formula  symmetry  system  method  remark  result
2H-indium monoarsenide  -  Se-for-In substitution, 1 in every 18 substituted  r2SCAN  -  lattice constant a 4.330 Å; lattice constant c 7.078 Å; mean distance from the doped site to its 4 nearest neighbours 2.707 Å; change in volume per atom 0.879 %
Fe₂OsP₄Ru  Pm  -  HSE06  doubtful  formation energy -0.36 eV per atom
MnSn  P6/mmm  -  HSE06  -  density of states within about 0.2 eV of the Fermi level 0.378 states/eV per atom; spin polarisation near the Fermi level -17.14 %; largest spin moment on one atom 3.868 μB
CoHfIrSc  F4̄3m  neutral Co-on-Sc antisite, 32 atoms per supercell, pure elements as reference  optPBE-vdW  doubtful: it includes the strain energy of another functional's geometry  formation energy 2.00 eV
Ge₂NiPtTi₂  P4̄m2  -  r2SCAN  -  bulk modulus 162 GPa
As₂Cs₃KNaRb  P3m1  -  PET-OMat-S (machine-learned potential)  -  bulk modulus 10 GPa
Ni5Ge  Cmmm  -  PBEsol  -  volume 10.7 Å³ per atom
delafossite AgInO2  R-3m  Hf substituting for Ag, 1 in 7  BLYP  -  calculated gap between filled and empty levels 0.000 eV
S₇Sc₅  C2/m  neutral S vacancy (site 2 of 4), 36-atom host supercell, Sc-rich regime  r2SCAN  -  formation energy 0.59 eV
NbS₂Se₂Sn  P3̄m1  Bi-for-Sn substitution, 1 in every 4 substituted  rVV10  -  substitution energy 1.10 eV
PdNiTe  Pnma  (010) surface, 5.6 Å film  HSE06  -  work function 4.78 eV
Si5Ge3Sn2  Imm2  neutral Sn vacancy (next to 2 Ge and 2 Si), 30-atom cell  HSE06  -  calculated gap between filled and empty levels 0.000 eV
AlGa₄InRb₄  Imm2  -  PET-OMat-S (machine-learned potential)  -  volume 32.8 Å³ per atom
O₄Sn₃Zn  Amm2  2D sheet, 1 ML  LDA  -  electron effective mass 0.64 electron masses
C₆Cd₂N₆Ru  P3̄1m  -  evGW0@r²SCAN  -  calculated widest gap near the Fermi level 4.529 eV; calculated gap between filled and empty levels 4.529 eV
Ca₂CoCuN₂  Pmmm  Ir-for-Co substitution, 1 in every 4 substituted  r²SCAN+rVV10  doubtful: it includes the strain energy of another functional's geometry  substitution energy 0.13 eV